Calculated properties

| formula | space group | case | functional | remark | direction-averaged hole mass mh (harmonic mean) [m₀] |
|---|---|---|---|---|---|
| C2I4O2Pt2 | C2/c | - | r2SCAN+D3(BJ) | doubtful | 1.897 |
| LaSO | Cmce | -2.4% biaxial strain parallel to (010) | PBEsol+D3(BJ) | doubtful | 0.992 |
| NaBaOH | P4/nmm | - | HLE16 | doubtful | 1.597 |
| PbSnMgSe3 | I4mm | - | GGA-PBEsol | doubtful: the gap is so narrow that the bands may be inverted | 0.227 |
| ordered Cd2Ge0.5Si0.5O4 | P2/m | +2.4% biaxial strain parallel to (010) | HSE | doubtful: two programs disagree under PBEsol | 1.585 |
| Ga2SeTe2 | Imm2 | uniaxially strained by +0.75% along [100] | r²SCAN | doubtful | 0.421 |
| C6N6S3 | P21/m | - | LDA | - | 2.870 |
| Ga3N2Sb | R32 | - | r²SCAN | - | 1.810 |
| tetragonal calcium titanate perovskite | - | uniaxially strained by +0.8% along [100] | LDA | - | 1.896 |
| GeP2O6F2 | P-3 | - | optPBE-vdW | doubtful | 3.113 |
| carbon dioxide (CO2) | P42/mnm | at 1.5 GPa | rev-vdW-DF2 | doubtful | 2.550 |
| silica (SiO2) | P212121 | - | r²SCAN | - | 1.866 |